According to DFT-HSE06, SnP3 (R-3m, no. 166) (DFT-r2SCAN optimised crystal structure) has a Fermi velocity averaged over the Fermi surface of 8.40 ×10⁵ m/s.

At the rev-vdW-DF2//r2SCAN+rVV10 level, the etch step (*O)3SiF + HCl(g) → (*O)2SiClF + *OH (HCl breaking the Si-O back bond) on amorphous SiO2 surface with 1.4 free OH/nm² (Si center, neighbors before reaction F (1.58 Å), O (1.62 Å), O (1.64 Å) and O (1.66 Å), scission of the 1.66 Å bond, 1.45 nm² cell) (remark: r2SCAN+rVV10 missed its lab check on barriers; one patch of a glass that a learned potential made; one site of one small amorphous model; the surface is metastable, as it has a lower form) shows a barrier height ΔE‡ above the adsorbed pre-reaction complex of 0.85 eV, a ΔETS vs. isolated reactants of 0.55 eV and a back-reaction barrier of 1.48 eV.